Calculated properties

a free-standing (100) slab of polar orthorhombic (Pca21) ZrO$_2$ with 6 cation layers (c-axis polarization, clean 1×2 cell, 2 substitutional Ga on Zr and 1 O vacancy per 51 Å² cell, dopants at mid-thickness) was studied in r2SCAN on r2SCAN+rVV10 geometries (remark: not checked against measurements; the doped film is only metastable), where its E$_{sol}$(Ga) per Ga, β-Ga$_2$O$_3$ absorbed, monoclinic ZrO$_2$ expelled equals 1.017 eV per Ga and its absolute change in vacuum-level offset upon doping equals 0.67 eV.
an isolated Pd adatom at the B-type step (triangular microfacet) on Zn(0001) was studied in r2SCAN+rVV10 (remark: this method missed its lab check on metal adatoms; the adatom is metastable, as it's lower once it enters or rearranges the surface), where its adsorption energy at the base of the step, with respect to an isolated atom (negative means binding) equals -4.546 eV.
A Cl atom (in Cl4Si2; bonded to Si; one of 4 alike) of reacted Si2Cl6 (split into Cl4Si2 (on O) and 2 × Cl (on Hf)) on pristine (001) facet of m-HfO$_2$ (surface coverage 0.95 nm⁻²) was studied in PBEsol ΔSCF on r2SCAN+rVV10 geometries (remark: not checked against measurements; the surface is metastable, as it has a lower form; other products may be lower), where its E$_B$(Cl 2p3/2) − E$_B$(Cl 2p3/2, Cl bonded to Si in Si$_2$Cl$_6$ gas) equals -1.80 eV.
The reaction TiCl3* → TiCl2* + Cl* (further dissociation; following TiCl4 → TiCl3* + Cl*; the grafted Ti is bonded to four Ta of the surface) on adsorbate-free Ta(110) (1.23 nm² supercell) was studied in r2SCAN+rVV10, where its transition-state interatomic distance of the Ti–Cl bond broken in the reaction equals 2.59 Å and its lower bound on the magnitude of the imaginary frequency at the transition state equals 34 cm-1.
the dissociation of adsorbed Al(CH$_3$)I$_2$ into adsorbed Al(CH$_3$)I and I on Mo(110) was studied in RPBE//rev-vdW-DF2 (remark: a bond is so stretched that an adsorbate may be little more than its pieces; a pose with a barely broken bond is lower), where its reaction barrier measured from the adsorbed reactant equals 0.13 eV.
Within PBEsol on HSE06 geometries, a vacancy of Ge next to a vacancy of O in α-quartz GeO2 [P3121] (charge +1, spin 1/2, about C1 symmetry, nucleus: Ge with 4 O at 1.74 to 1.75 Å, 4.42 Å from the atom with the most spin) is found to have an e²qQ/h of ⁷³Ge of 5.86 MHz and a ∫(ρ↑ − ρ↓) dV over the atom's Voronoi cell of 0.000 electrons.
Interstitial Cr ($\mathrm{Cr_{i}}$) in AlN (defect charge +3, spin moment 3 μ$_B$, concentration 1·10²⁰ cm⁻³, neglecting scattering by free electrons and holes) was studied in r2SCAN + T-matrix and Boltzmann transport (remark: this method missed its lab check on dopants that give free carriers; the defect's scattering is probably a little low; leaves out scattering by the defect's spin or reorientation), where its κ$_{lat}$ perpendicular to c at 300 K equals 150 W/m·K and its κ$_L$ ∥ c at 300 K equals 127 W/m·K.
Within r2SCAN+rVV10, the band of the twist of CH2 bonded to two C (mixed with the bend of CH bonded to two C and Ir; wag of CH2 bonded to two C; 5 modes per cell) at the reacting site after the step O-H* + Ir(EtCp)(cod) → O-Ir(cod)* + EtCpH (cod = 1,5-cyclooctadiene) on α-cristobalite SiO2(101) with 4.9 single silanols per nm² (1.6 nm² cell) (remark: such values missed their lab check in r2SCAN+rVV10; the product may have lower forms) is found to have a lower end of the band's harmonic frequency range of 1176 cm-1, a harmonic vibrational frequency of the band's highest mode of 1259 cm-1, an ω$_{harm}$ for an E-field along the surface normal of 1203 cm-1 and a band position (harmonic, electric vector parallel to the surface) of 1218 cm-1.